Calculated properties

At the r²SCAN+U level, ZnCoAs2O7 [P2_1/c, monoclinic] shows an E_form of -1.49 eV atom⁻¹.